First-principles data

WBaNF₅ (Pmn2₁, no. 31) by HSE06 => ε(0) 7.3
Li₅BN₄ (P4/mmm, no. 123) by r²SCAN => volume 10.5 Å³/atom
W₃O₈ (Cmmm, no. 65) by r²SCAN => plasma energy (minimum over polarisation directions) 1.06 eV, intermediate principal plasma energy normalized to the largest 0.68, flat-surface solar absorptance 48 %, visible light transmittance of a film 200 nm thick 3 %, negative of the ratio of the real to the imaginary part of the permittivity at 555 nm 0.78, reflectance (555 nm) 61 %
Mo3Tc2Si3 (P63/mcm) by r²SCAN => mass per unit volume 8.45 g/cm^3, decomposition energy ΔEd (compound minus competing phases) 72 meV atom⁻¹, energy of cohesion 5.78 eV per atom, DOS at the Fermi level 0.82 per eV per atom
orthorhombic InS (Pnnm), carriers: holes by HSE06 with spin-orbit coupling where it matters, averaged at 300 K, over all directions => average effective mass of holes with the HSE06 hybrid functional 0.49 mₑ
SnZr₃O₈ (P2, no. 3) by G0W0 with spin-orbit coupling => theoretical VBM–CBM gap 5.71 eV
GaAlSb2 (P3m1) by HSE06 => theoretical VBM–CBM gap 1.08 eV
SnVZr (I4/mmm, no. 139) by r²SCAN => largest local moment 1.88 μB, spontaneous magnetization 0.00 T, spin polarization ratio at the Fermi energy (absolute value) 0.00 %, ferromagnetic stabilization energy relative to the lowest competing magnetic order -191.5 meV per magnetic atom
Cs2PbGe (P-42c) by Boltzmann equation in r²SCAN => off-diagonal fraction κOD/κL at 300 K (BTE, r2SCAN) 48.97 %, κph anisotropy ratio (max/min, 300 K, r2SCAN-BTE) 1.11, worst-direction phonon thermal conductivity kph at 300 K (Boltzmann transport, r2SCAN) 0.18 W/(m K), r2SCAN BTE mode-averaged phonon linewidth normalized by frequency at 300 K 6.41 %, lattice thermal conductivity (κxx + κyy + κzz)/3 at 300 K in r2SCAN 0.19 W/(m K)
MnV2O6 (Pbcn) by HSE06, on the structure from r²SCAN+U => electronic part of the relative permittivity (εel) 6.74
rutile-type silica by r²SCAN => absorption length at 30.4 nm (TDDFT) 17.5 nm, absorption length at 58.4 nm (TDDFT) 4.0 nm, TDDFT reflectance at 30.4 nm 2.44 %, TDDFT reflectance at 58.4 nm 31.5 %
GaSeCl (Pnnm, no. 58), (010) slab by r²SCAN+rVV10 => E_surf 0.12 J/m2
Heusler SnTiRu₂ by r²SCAN+rVV10 => shear modulus 127 GPa, modulus of elasticity 322 GPa
MgHfSb2F12 (P3) by rev-vdW-DF2 => volume 15.8 Å³/atom
ZnIn4SnN6 (P21) by HSE06 => theoretical VBM–CBM gap 0.91 eV
SnPt₂O₆ (Pm, no. 6) by r²SCAN => bulk modulus B 89 GPa